BTe (space group Fmm2); DFT (LDA); theoretical lowest direct bandgap: 2.413 eV
CaAl₂TiO₆ (calcium aluminum titanium oxide) (space group R-3); DFT-r2SCAN; theoretical lowest direct bandgap: 3.881 eV